DFT results

We ran r²SCAN on YScPd2 [Fm-3m] and found that its D_calc is 7.31 g/cm3, its formation energy ΔEcp relative to the most competing phases is 46 meV atom⁻¹, its atomization energy per atom is 4.96 eV per atom and its N(EF) is 0.59 per eV per atom.